Simulation summary

ordered InP0.25As0.75 (space group Amm2) by SevenNet-0 (machine-learned potential) => Debye temperature (elastic) 207.4 K
In3GaAsSb3 (space group Amm2) by PET-MAD-S 1.6 (machine-learned potential) => Debye temperature (elastic) 211.0 K